When TmMn$_{12}$ (space group I$\bar{4}$m2) is calculated with r2SCAN, the shear modulus is 62.3 GPa, the tensile modulus is 143 GPa, the Poisson's ratio ν is 0.15, the crystallographic density D$_{x}$ is 6.73 g/cm3, the bulk modulus is 67.8 GPa and the universal anisotropy index (5G_V/G$_{R}$ + K$_{V}$/K$_{R}$ − 6) is 0.30. When IrAl2 (space group Cmcm) is calculated with r2SCAN, the shortest Ir–Al bond length is 2.44 angstrom. We ran r2SCAN on VCuZn (space group Cmme) and found that its hyperbolic bandwidth is 0.00 eV and its avg. Im ε$_{inter}$ for λ from 800 to 2500 nm is 46. When HgCd$_{4}$O$_{5}$ (space group I4/m) is calculated with r2SCAN, the real part of the relative permittivity at 633 nm is 7.5 and the imaginary part of the dielectric function at 633 nm is 2.8. When Na$_{2}$Ca$_{3}$Br$_{8}$ (space group C2/m) is calculated with HSE06, the calculated bandgap is 5.78 eV. We ran r2SCAN on Mg$_{2}$RhPt$_{5}$ (space group Pbam) and found that its mean Bader effective charge Q$_{B}$ of Mg is 1.66 e, its mean Bader effective charge Q$_{B}$ of Rh is -0.23 e and its mean Bader effective charge Q$_{B}$ of Pt is -0.62 e. When SrSnF$_{4}$ (space group P4/nmm) is calculated with HSE06, the calculated bandgap is 4.29 eV. When BaY$_{2}$Se$_{3}$ (space group P$\bar{3}$m1) is calculated with HSE06, the calculated bandgap is 0.00 eV. When Zr$_{2}$Mn$_{3}$Ge (space group P6$_{3}$/mmc) is calculated with r2SCAN, the largest sphere-integrated spin magnetisation is 3.39 Bohr magnetons and the energy of the most stable non-altermagnetic spin configuration with respect to the most stable altermagnetic one is -119 meV per magnetic atom. When SrMn$_{3}$O(PO$_{4}$)$_{3}$ (space group P2$_{1}$/m) is calculated with r²SCAN+U, the electron DOS mass m$_{de}$ is 2.9 mₑ, the N$_{C}$ (300 K) is 1.2e+20 per cm³, the energy offset of the next same-spin conduction band is 0.12 eV, the hole eff. mass is 5.5 mₑ, the valence-band density-of-states effective mass is 3.7 mₑ and the effective density of states at the valence band edge at 300 K is 1.8e+20 per cm³. We ran r2SCAN on PdPt$_{9}$Sn$_{2}$ (space group P4/mmm) and found that its bare plasma frequency ω$_{pl}$ is 3.74 eV, its RMS Fermi velocity is 2.92 ×10⁵ m/s, its resistivity–mean free path product (ρλ) is 11.5 ×10⁻¹⁶ Ω m², its minimum unscreened plasma frequency is 3.30 eV, its ω$_{p}$,max is 3.94 eV and its best-axis ρλ is 10.8 ×10⁻¹⁶ Ω m². When MoPd6Pt (space group Amm2) is calculated with r2SCAN, the product of resistivity and electron mean free path along the least favourable axis is 23.7 ×10⁻¹⁶ Ω m² and the charge-current spin polarization P$_{j}$ is 10 %. When lammerite (Cu$_{3}$(AsO$_{4}$)$_{2}$) (space group P2$_{1}$/c) is calculated with HSE06, the calculated bandgap is 3.79 eV. When Hf$_{2}$PtCu$_{3}$ (space group P4mm) is calculated with r2SCAN, the reflectance at a wavelength of 450 nm is 45 %, the reflectance at a wavelength of 550 nm is 46 %, the reflectance at a wavelength of 633 nm is 46 % and the reflectance at a wavelength of 650 nm is 46 %. When HfAl$_{2}$ (space group I4$_{1}$/amd) is calculated with r2SCAN, the absorption cross section per particle volume (C$_{abs}$/V) for a small sphere immersed in water, 400 to 700 nm is 12 μm²/μm³ and the absorption cross section per particle volume (C$_{abs}$/V) for a small sphere immersed in water, 700 to 1350 nm is 4.6 μm²/μm³. We ran r²SCAN+U+rVV10 on Mn$_{2}$AtCl$_{3}$ (space group P$\bar{3}$m1) and found that its m$_{h}$ (∥ ab) is 1.1 mₑ. We ran r2SCAN on Pd$_{8}$GaSb$_{2}$ (space group Immm) and found that its Sb NQCC (absolute value) is 44.4 MHz and its highest pure quadrupole resonance frequency of antimony is 12.6 MHz. When Cs$_{2}$Ce$_{2}$SnS$_{6}$ (space group C2/m) is calculated with r²SCAN+rVV10, the volume per atom is 32.4 A^3/atom. When ScMnCoGe$_{2}$ (space group I$\bar{4}$m2) is calculated with r2SCAN, the electric field gradient V$_{zz}$ at Sc is -0.28 ×10²¹ V/m², the asymmetry parameter η of the Sc EFG tensor is 0.00, the Sc NQCC (absolute value) is 1.50 MHz, the highest pure quadrupole resonance frequency of scandium is 0.321 MHz, the electric field gradient V$_{zz}$ at Mn is 1.54 ×10²¹ V/m² and the asymmetry parameter η of the Mn EFG tensor is 0.00. We ran r2SCAN on Y$_{2}$IrInC (space group P4/mmm) and found that its density of states at the Fermi level is 0.45 per eV per atom. When Sc$_{4}$AuInC$_{2}$ (space group P$\bar{6}$m2) is calculated with r2SCAN, the Sc-3d N(E$_{F}$) per eV per Sc atom is 0.47, the Au-5d N(E$_{F}$) per eV per Au atom is 0.033, the In-5s N(E$_{F}$) per eV per In atom is 0.063, the In-5p N(E$_{F}$) per eV per In atom is 0.36 and the C-2p N(E$_{F}$) per eV per C atom is 0.060. When C$_{6}$H$_{10}$NO$_{5}$P (space group P$\bar{1}$) is calculated with r²SCAN+rVV10, the 2p orbital population per C atom (occupied states) is 2.8, the C 2p-band center vs. VBM (occupied states) is -4.64 eV, the 1s orbital population per H atom (occupied states) is 0.6, the H 1s-band center vs. VBM (occupied states) is -5.91 eV, the 3p orbital population per P atom (occupied states) is 1.1 and the P 3p-band center vs. VBM (occupied states) is -4.98 eV. We ran r2SCAN on BaCuP$_{2}$ (space group P2/m) and found that its Ba-5d N(E$_{F}$) per eV per Ba atom is 0.16, its Cu-3d N(E$_{F}$) per eV per Cu atom is 0.090 and its P-3p N(E$_{F}$) per eV per P atom is 0.32. When Sr$_{2}$RhZn$_{3}$Ge$_{4}$ (space group P$\bar{4}$m2) is calculated with r2SCAN, the ΔE$_{f}$ is -0.45 eV per atom. When Mg$_{2}$PtIn (space group P6$_{3}$/mmc) is calculated with r2SCAN, the reflectance at a wavelength of 450 nm is 48 %, the reflectance at a wavelength of 550 nm is 59 %, the reflectance at a wavelength of 633 nm is 54 % and the reflectance at a wavelength of 650 nm is 54 %. When BaCuPu2N4 (space group Cmcm) is calculated with HSE06, the calculated bandgap is 0.00 eV. When MnH10C8O12 (space group P-1, No. 2) is calculated with r²SCAN+U+rVV10, the mean Bader effective charge Q$_{B}$ of Mn is 1.64 e, the mean Bader effective charge Q$_{B}$ of H is 0.65 e, the mean Bader effective charge Q$_{B}$ of C is 0.88 e and the mean Bader effective charge Q$_{B}$ of O is -1.27 e. When Mg$_{3}$AgIn (space group Pm$\bar{3}$m) is calculated with r2SCAN, the imaginary part of the interband dielectric function at 0.5 eV is 63, the imaginary part of the interband dielectric function at 0.75 eV is 98, the imaginary part of the interband dielectric function at 1 eV is 76, the imaginary part of the interband dielectric function at 1.25 eV is 56, the imaginary part of the interband dielectric function at 1.5 eV is 31 and the imaginary part of the interband dielectric function at 2 eV is 21. When Ba2Mg16Ag (space group R3m) is calculated with r2SCAN, the calculated bandgap is 0.00 eV. We ran r2SCAN on Mg$_{3}$Rh$_{2}$Pt (space group Cmmm) (remark: metallic, and in good metals electrons carry most of the heat) and found that its K/μ is 2.06, its speed of sound (longitudinal) is 4.96 km s⁻¹, its transverse elastic wave velocity v$_{t}$ is 2.69 km s⁻¹, its Debye velocity is 3.00 km s⁻¹, its Debye temp. is 363 K and its minimum lattice thermal conductivity is 0.95 W/(m·K). We ran r2SCAN on Ba$_{3}$SmRu$_{2}$O$_{9}$ (space group P6$_{3}$/mmc) and found that its shortest Ru–O bond length is 1.92 angstrom, its shortest Sm–O bond length is 2.27 angstrom and its shortest Ba–O bond length is 2.83 angstrom. When Pb3TcO6 (space group Cmc21) is calculated with r²SCAN+rVV10, the 6s orbital population per Pb atom (occupied states) is 1.8, the Pb 6s-band center vs. VBM (occupied states) is -7.11 eV, the 6p orbital population per Pb atom (occupied states) is 1.0, the Pb 6p-band center vs. VBM (occupied states) is -4.30 eV, the 4d orbital population per Tc atom (occupied states) is 4.5 and the Tc 4d-band center vs. VBM (occupied states) is -6.33 eV.